Calculated properties

Task: estimate the LDA result for wurtzite indium nitride.
Answer: min. optical phonon freq. at Γ (imag. as negative) 84.71 cm⁻¹